Compound, Space group, Case, Theory, Result
TaNbSSe₃, "P3m1, No. 156", "S_Ta⁰ defect (next to 6 Se), supercell of 36 atoms", PBE, density of states within about 0.4 eV of the Fermi energy 0.604 states/eV per atom
MnNiAl₂, "P4/mmm, No. 123", "(110)-oriented surface, 7.8 Å thick", LDA, density of states within about 0.2 eV of the Fermi energy 0.575 states/eV per atom; electron spin polarization in an energy window around E_F -18.75 %; largest local magnetic moment (spin contribution) 2.489 Bohr magnetons